- SrNi2Ge in R-3m, (11-20) surface, 8.2 Å film: r2SCAN meta-GGA electronic density of states near the Fermi level (within about 0.2 eV) 0.758 states/eV per atom
- Ag-In compound AgIn5, (010)-oriented slab, thickness ≈ 13 Å, Ga substituted for the outermost In: DFT (PBEsol) (remark: doubtful) electronic density of states near the Fermi level (within about 0.2 eV) 0.434 states/eV per atom
- PtPd6Ag2 in C2/m, (100) surface, 12.4 Å film: TM electronic density of states near the Fermi level (within about 0.2 eV) 1.469 states/eV per atom
- Ba-Sc-Zn compound BaScZn2 in P4/mmm, #123, (110) surface plane, 10.0 Å thick: EV93 electronic density of states near the Fermi level (within about 0.2 eV) 0.848 states/eV per atom
- Ta4WCr in P4/mmm, (110) surface, 9.0 Å film: r2SCAN meta-GGA electronic density of states near the Fermi level (within about 0.2 eV) 0.927 states/eV per atom
- Pd-Ag-Sn compound PdAgSn2 in P-3m1, #164, (10-10) surface plane, 10.8 Å thick: r2SCAN meta-GGA electronic density of states near the Fermi level (within about 0.2 eV) 0.530 states/eV per atom
- Ta-Rh-Pt compound Ta5Rh4Pt in P4/mmm, #123, (110) surface plane, 4.0 Å thick: HSE06 hybrid DFT electronic density of states near the Fermi level (within about 0.2 eV) 0.683 states/eV per atom
- LaPd5Ag2 in I4/mmm, (100) surface, 10.4 Å film: r²SCAN+rVV10+SOC (remark: doubtful) electronic density of states near the Fermi level (within about 0.2 eV) 0.291 states/eV per atom
- K3Sb2 (potassium antimonide) in C2/c, #15, (110) surface plane, 6.4 Å thick: vdW-DF3-opt2 electronic density of states near the Fermi level (within about 0.2 eV) 0.449 states/eV per atom
- NbCu2Zn3 in P4/mmm, (110) surface, 4.0 Å film: DFT-LDA electronic density of states near the Fermi level (within about 0.2 eV) 0.582 states/eV per atom
- Ta-W-Co compound Ta2WCo9 in P-3m1, #164, (0001) surface plane, 18.6 Å thick: HSE06 hybrid DFT electronic density of states near the Fermi level (within about 0.2 eV) 0.440 states/eV per atom
- Mg2Au2Ag3 in C2/m: r2SCAN meta-GGA electronic density of states near the Fermi level (within about 0.2 eV) 0.253 states/eV per atom
- Y-Pd-Bi compound YPdBi2 in P4/nmm, #129: HSE06 hybrid DFT electronic density of states near the Fermi level (within about 0.2 eV) 0.400 states/eV per atom
- La3Ag4Sn2Ge2 (lanthanum silver tin germanide) in C2/m, #12, (110) surface plane, 6.5 Å thick: DFT (PBEsol) electronic density of states near the Fermi level (within about 0.2 eV) 0.791 states/eV per atom
- Mn-Fe-Pt-Ni compound MnFe3PtNi3 in P4mm, #99: DFT (PBEsol) electronic density of states near the Fermi level (within about 0.2 eV) 0.797 states/eV per atom, spin polarization around the Fermi energy -33.02 %, Voigt–Reuss–Hill shear modulus 96.19 GPa, Hill-averaged Young's modulus 248.3 GPa, elastic stiffness constant C11 353.2 GPa, elastic stiffness constant C12 60.18 GPa
- NbRu2RhAl2 in P4mm: HSE06 hybrid DFT electronic density of states near the Fermi level (within about 0.2 eV) 0.339 states/eV per atom
- Nb-Pt-Ga compound Nb6PtGa in I4/mmm, #139, (100) surface plane, 11.9 Å thick: SG4 electronic density of states near the Fermi level (within about 0.2 eV) 1.053 states/eV per atom
- FeZn2 in I4/mmm, (110) surface, 9.1 Å film: DFT-LDA electronic density of states near the Fermi level (within about 0.2 eV) 0.587 states/eV per atom, highest spin moment of any atom 2.628 Bohr magnetons
- α-CTa2, (11-20) surface plane, 6.2 Å thick: r2SCAN meta-GGA electronic density of states near the Fermi level (within about 0.2 eV) 0.875 states/eV per atom
- Sc-Hf-Cu compound ScHfCu in I4mm, #107, (110) surface plane, 11.1 Å thick: HSE06 hybrid DFT electronic density of states near the Fermi level (within about 0.2 eV) 0.750 states/eV per atom
- Au-In-Bi compound AuIn8Bi2, (100)-oriented slab, about 8 Å thick, orientation given in the ordered crystal's axes, with gallium in place of the outermost indium: HSE06 hybrid DFT electronic density of states near the Fermi level (within about 0.2 eV) 0.435 states/eV per atom
- Y-Cu compound YCu4 in I4/mmm, #139, (001) surface plane, 8.9 Å thick: HSE06 hybrid DFT electronic density of states near the Fermi level (within about 0.2 eV) 0.464 states/eV per atom
- ScHf3C2S2 in P3m1, #156, (11-20) surface plane, 8.4 Å thick: r2SCAN meta-GGA electronic density of states near the Fermi level (within about 0.2 eV) 0.415 states/eV per atom
- La-Pd compound La3Pd in Pnma, #62, (100) surface plane, 7.2 Å thick: HSE06 hybrid DFT electronic density of states near the Fermi level (within about 0.2 eV) 0.983 states/eV per atom